First-principles data

diiron carbide (Pbcm) by HSE06 -> calculated electronic band gap 0.00 eV